1. NbAu2 (P6/mmm): GGA-PBE computed band gap 0.0 eV
2. CsMgH3 (No. 166): GW (G0W0@HSE06) computed band gap 5.3 eV